Calculated properties

a-HfO2 with a surface OH coverage of 6.7 per nm², inhibitor layer of 1-octanethiol (bound by OctSH + OH* → C8H17S* + H2O), 1.19 nm² cell by r²SCAN+rVV10 (remark: this method missed its lab check on layers' densities and losses; one patch of a glass that a learned potential made; the full layer is unfavourable at 200 °C and 100 Pa) -> saturation coverage θ_sat (filled until no sites remain or further molecules gain over 0.7 eV less than the first) 4.2 molecules per nm²
TiN (100), bare, inhibitor layer of benzaldehyde (bound by benzaldehyde → benzaldehyde*), 1.78 nm² cell by optB88-vdW//r²SCAN+rVV10 (remark: r2SCAN+rVV10 missed its lab check on layers' densities and losses; some of the full layer's molecules are radicals) -> saturation coverage θ_sat (filled until no sites remain or further molecules gain over 0.5 eV less than the first) 2.8 molecules per nm²